an SnS-type monolayer of SiGeTe2 (Si and Te above, Ge and Te below), in a form with no polar shift, on its own relaxed lattice / r²SCAN+rVV10 (remark: not checked against measurements; the gap closes away from the polar form, so it's sensitive to the k-mesh; the gap closes, so it's sensitive to the k-mesh) / energy difference ΔE relative to the polar phase 86.69 meV per 4-atom cell